DFT results

With r2SCAN on r2SCAN+rVV10 geometries, we obtain for a surface W atom (bonded to H and 10 W, and to S of the adsorbate; 0.1 Å above the adsorbate-free surface's top heavy atom) beside reacted HexSH (split into C6H13S (on W) and H (on W)) on pristine W(110) (coverage 0.88 per nm²) (remark: other products may be lower) a Bader effective charge of tungsten in the ground state of 0.31 e and a final-state partial charge on W from Bader analysis, including the charge of the core hole of -0.26 e.

With r2SCAN, we obtain for a W atom (bonded to 14 W at 2.73 to 3.21 Å; 4.5 Å into the electrode from the electrode's outer plane) in a stack of W(110)/amorphous HfO₂/W(110) with an excess of 6.2 O atoms nm⁻² (remark: one small model of the interface; the stack has a lower, rebuilt form) a Bader atomic charge QB(W) in the electronic ground state of 0.01 e.

With r2SCAN on r2SCAN+rVV10 geometries, we obtain for a W atom (bonded to 6 C, and to Si of the surface) of intact adsorbed W(CO)6 on clean CoSi₂(111) with the surface stacking sequence Si/Co/Si (coverage 0.91 per nm²) (remark: partly dissociated, with a bond stretched by over 18%; at best metastable, as a reacted form is lower) a Bader effective charge of tungsten in the ground state of 1.49 e, a final-state partial charge on W from Bader analysis, including the charge of the core hole of 1.15 e and a change in adsorbate Bader electron population from the ground state to the core-hole state (overestimates electron transfer) of 0.90.

With r2SCAN+rVV10, we obtain for one W atom on substrate-free monolayer 1H-WSe₂ with an isolated O_Se point defect in the top Se sublayer (where it lands from below) an electrons lost by W according to Bader charge analysis of 0.34 e, a W magnetic moment (Hirshfeld) of 4.77 μB, a N↑ − N↓ of 6 μB and a shortest tungsten–selenium distance of 2.71 Å.

Calculations on W solute atom at an Ru lattice site near the I2 SF on (0001) of Ru (ruthenium metal) (P6₃/mmc) with r2SCAN yield a QTAIM charge of W in the site adjacent to the fault plane of 0.87 e, a nearest-neighbor distance of W on the site nearest the fault plane of 2.66 Å, a tungsten Bader net charge away from the fault (bulk-like site) of 0.91 e, a nearest-neighbor distance of W far from the fault of 2.652 Å and a ΔV_rel at a site remote from the fault plane of 2.4 Å3.

Calculations on O on Se's site next to P on Se's site in 2H-WSe2 (P63/mmc) (2H polytype, at the measured lattice, charge -1) with r2SCAN yield an average net Bader charge of 3 tungsten atoms at a distance of 1.8 Å from the defect centre of 1.24 e, an average net Bader charge of 6 selenium atoms at a distance of 3.5 Å from the defect centre of -0.56 e and an average net Bader charge of 6 selenium atoms at a distance of 3.8 Å from the defect centre of -0.57 e.

With r2SCAN on r2SCAN+rVV10 geometries, we obtain for a W atom (in F5W; bonded to 5 F, and to C of the surface) of reacted WF6 (split into CH3F5W (with CH3 from the slab, with no bond to the surface) and F (on Si)) on CH₃-terminated α-cristobalite SiO₂(101) (4.9 Si-CH₃/nm²) (coverage 0.61 per nm²) (remark: other products may be lower; less sure, as electrons probably drifted into a level that the hole pulls down) a final-state partial charge on W from Bader analysis, including the charge of the core hole of 2.92 e and a change in adsorbate Bader electron population from the ground state to the core-hole state (overestimates electron transfer) of 0.44.

With r2SCAN, we obtain for tungsten at an interstitial site in NbC (niobium(IV) carbide) (Fm-3m) a QTAIM atomic charge q(W) of 0.92 e, a local magnetic moment on W of 0.0 μB, a defect relaxation volume of 27.1 Å3, a closest W-C contact of 1.98 Å and a closest W-Nb contact of 2.28 Å.

With r2SCAN on r2SCAN+rVV10 geometries, we obtain for a W atom (bonded to 6 F, and to O of the surface) of intact adsorbed WF6 on amorphous InGaZnO4 with 6.9 OH per nm² (coverage 0.86 per nm²) (remark: one small patch, and a learned potential made the glass; the surface is metastable, as it has a lower form; a bond of the surface opens) a Bader effective charge of tungsten in the ground state of 3.31 e.

With r2SCAN on r2SCAN+rVV10 geometries, we obtain for a W atom (in F4H2NW; bonded to 4 F and N, and to N of the surface) of the adsorbed product of the step N-WF5* + NH3 → N-WF4(NH2)* + HF (earlier: WF6 binds at N-H and loses F as HF) on β-Si3N4(0001) with 6.0 NH2 and 6.0 NH per nm² (coverage 0.67 per nm²) (remark: the product may have lower forms; less sure, as electrons probably drifted into a level that the hole pulls down) a final-state partial charge on W from Bader analysis, including the charge of the core hole of 2.82 e and a change in adsorbate Bader electron population from the ground state to the core-hole state (overestimates electron transfer) of 0.58.

With r2SCAN, we obtain for tungsten at an interstitial site in TiTaN₂ (I4₁/amd) (an ordered alloy) a QTAIM atomic charge q(W) of 0.42 e, a local magnetic moment on W of 0.0 μB, a defect relaxation volume of 25.9 Å3, a closest W-N contact of 2.00 Å, a closest W-Ti contact of 2.26 Å and a closest W-Ta contact of 2.55 Å.

With r2SCAN, we obtain for W_Ta substitutional defect in amorphous Ta₇₅Si₂₅ (mean over sites) (remark: a learned potential made the glass) an electrons lost by W according to Bader charge analysis of -0.55 e, a volume assigned to tungsten by Bader partitioning of the charge density of 18.8 Å3, a magnetic moment of W of 0.0 μB and a distance from W to its nearest neighbor of 2.46 Å.

With r2SCAN+rVV10, we obtain for W adatom on a free-standing 1T-SnS₂ monolayer containing a single top-layer S vacancy (where it lands from below) an electrons lost by W according to Bader charge analysis of 1.31 e, a W magnetic moment (Hirshfeld) of 1.87 μB, a N↑ − N↓ of 2 μB and a shortest tungsten–sulfur distance of 2.21 Å.

With r2SCAN, we obtain for W migration by the vacancy mechanism in TiN (Fm-3m) (on Ti's site, paired with a vacancy of Ti) a Bader charge on W in the most stable configuration of 1.90 e, a μ(W) in the lowest-energy state of 0.0 μB, a relaxation volume Ω_rel of the lowest-energy state of -2.3 Å3 and a minimum W-N distance in the ground state of 2.08 Å.

Calculations on one W atom on free-standing monolayer h-BN with a six-atom hole (one ring) (where it lands) with r2SCAN+rVV10 yield an electrons lost by W according to Bader charge analysis of 0.98 e, a W magnetic moment (Hirshfeld) of 3.26 μB, a N↑ − N↓ of 4 μB, a shortest tungsten–nitrogen distance of 2.13 Å and a shortest tungsten–boron distance of 2.26 Å.

Calculations on a tungsten atom occupying a nickel lattice site in NiSi (nickel monosilicide) (Pnma) with r2SCAN yield a QTAIM atomic charge q(W) of 0.14 e, a local magnetic moment on W of 0.0 μB, a defect relaxation volume of 8.7 Å3, a closest W-Si contact of 2.36 Å and a closest W-Ni contact of 2.69 Å.

With r2SCAN+rVV10, we obtain for lone W atom on a substrate-free pristine 1H-MoTe₂ single layer (where it lands) an electrons lost by W according to Bader charge analysis of 0.29 e, a W magnetic moment (Hirshfeld) of 4.08 μB, a N↑ − N↓ of 6 μB and a shortest tungsten–tellurium distance of 2.70 Å.

With r2SCAN, we obtain for tungsten diffusion via vacancies in Nb (niobium metal) (Im-3m) (on Nb's site, paired with a vacancy of Nb) a Bader charge on W in the most stable configuration of -1.10 e, a μ(W) in the lowest-energy state of 0.0 μB, a relaxation volume Ω_rel of the lowest-energy state of -10.3 Å3 and a minimum W-Nb distance in the ground state of 2.79 Å.

With r2SCAN, we obtain for hydrogen at an interstitial site complexed with a chlorine atom occupying a sulfur lattice site in 2H-tungsten disulphide (2H polytype, at the measured lattice, charge 0, atom: W with 1 H at 1.62 Å and 5 S at 2.38 to 2.39 Å, 1.6 Å from the defect) a ground-state partial charge on tungsten from Bader analysis of 1.27 e and a shift in the QTAIM atomic charge of W from its value in the defect-free crystal of -0.09 e.

With r2SCAN, we obtain for a tungsten atom occupying a gallium lattice site in wurtzite gallium(III) nitride (P6₃mc) (charge +3, atom: W with 4 N at 1.88 Å, part of the defect) a ground-state partial charge on tungsten from Bader analysis of 2.42 e.

With r2SCAN, we obtain for W_Mo substitutional defect in amorphous MoN (mean over sites) (remark: a learned potential made the glass) an electrons lost by W according to Bader charge analysis of 1.55 e, a volume assigned to tungsten by Bader partitioning of the charge density of 12.5 Å3, a magnetic moment of W of 0.0 μB and a distance from W to its nearest neighbor of 2.01 Å.

Calculations on a W atom (bonded to 6 F, and to 2 O of the surface) of intact adsorbed WF6 on hydroxylated monoclinic HfO₂(-111) surface (2.3 terminal OH/nm², 2.3 bridging OH/nm²) (coverage 0.76 per nm²) with r2SCAN on r2SCAN+rVV10 geometries (remark: less sure, as electrons probably drifted into a level that the hole pulls down) yield a final-state partial charge on W from Bader analysis, including the charge of the core hole of 3.12 e and a change in adsorbate Bader electron population from the ground state to the core-hole state (overestimates electron transfer) of 0.62.

Calculations on a W atom (bonded to O and 4 Cl, and to 2 Ru of the surface) of intact adsorbed WOCl4 on clean RuAl(110) slab (coverage 1.00 per nm²) with r2SCAN on r2SCAN+rVV10 geometries (remark: at best metastable, as a reacted form is lower) yield a Bader effective charge of tungsten in the ground state of 1.84 e, a final-state partial charge on W from Bader analysis, including the charge of the core hole of 1.40 e and a change in adsorbate Bader electron population from the ground state to the core-hole state (overestimates electron transfer) of 1.20.

Calculations on tungsten diffusion via vacancies in Nb₂N (niobium subnitride) (P-31m) (on Nb's site, paired with a vacancy of Nb) with r2SCAN yield a q_Bader(W) at the transition state of 0.14 e, a W magnetic moment at the saddle point of 0.0 μB, a relaxation volume ΔV_rel at the transition state of -1.6 Å3, a nearest tungsten-nitrogen distance at the transition state of 1.99 Å and a nearest tungsten-niobium distance at the transition state of 2.55 Å.

With r2SCAN, we obtain for W_Ti substitutional defect in amorphous Ti₃₈B₂₅N₃₇ (mean over sites) (remark: a learned potential made the glass) an electrons lost by W according to Bader charge analysis of 1.34 e, a volume assigned to tungsten by Bader partitioning of the charge density of 13.8 Å3, a magnetic moment of W of 0.0 μB and a distance from W to its nearest neighbor of 2.04 Å.

Calculations on tungsten diffusion via vacancies in RuTi (Pm-3m) (on Ru's site, paired with a vacancy of Ru) with r2SCAN yield a Bader charge on W in the most stable configuration of -1.09 e, a μ(W) in the lowest-energy state of 0.0 μB, a relaxation volume Ω_rel of the lowest-energy state of -1.0 Å3, a minimum W-Ti distance in the ground state of 2.65 Å and a minimum W-Ru distance in the ground state of 3.09 Å.

Calculations on one W atom on unsupported 1H-MoS₂ monolayer with three S columns removed around a single ring (where it lands) with r2SCAN+rVV10 yield an electrons lost by W according to Bader charge analysis of 0.24 e, a W magnetic moment (Hirshfeld) of 0.00 μB, a N↑ − N↓ of 0 μB, a shortest tungsten–molybdenum distance of 2.42 Å and a shortest tungsten–sulfur distance of 2.57 Å.

Calculations on one tungsten atom on free-standing monolayer 1H-MoSe₂ with a vacancy of one molybdenum and three of its selenium neighbours (cut from the upper face) (where it lands from above) with r2SCAN+rVV10 yield an electrons lost by W according to Bader charge analysis of 0.88 e, a W magnetic moment (Hirshfeld) of 0.00 μB, a N↑ − N↓ of 0 μB, a shortest tungsten–selenium distance of 2.48 Å and a shortest tungsten–molybdenum distance of 2.64 Å.

With rev-vdW-DF2, we obtain for one W atom on free-standing monolayer 1H-NbS2 with one S vacancy in the upper face (where it lands from above) an electrons lost by W according to Bader charge analysis of 0.42 e, a W magnetic moment (Hirshfeld) of 0.00 μB, a N↑ − N↓ of 0 μB, a shortest tungsten–sulfur distance of 2.33 Å and a shortest tungsten–niobium distance of 2.50 Å.